Calculated properties

## PtPdSi4 [R-3m], +1.5% shear strain between [1-100] and [0001]
PBE results
remark: doubtful
energy relative to the unstrained cell: -0.169 meV/atom

## Na$_2$Ag$_3$Cl$_5$ [C2/m], -3% (100) biaxial strain, out-of-plane dimension fixed
SevenNet-l3i5 (machine-learned potential) results
energy relative to the unstrained cell: 10.34 meV/atom
mean in-plane stress, positive in tension: -2.627 GPa

## ordered WSe$_{0.5}$Te$_{1.5}$, sheet, +1.5% in-plane uniaxial strain perpendicular to the shortest lattice vector
PET-OMat-S (machine-learned potential) results
energy relative to the unstrained cell: 1.970 meV/atom
uniaxial stress, positive in tension: 1.180 N/m

## Sb4SeTe5 [P1], +2% biaxial strain in the (100) plane
PET-OMat-S+D3(BJ) (machine-learned potential) results
energy relative to the unstrained cell: 4.006 meV/atom
mean in-plane stress, positive in tension: 0.968 GPa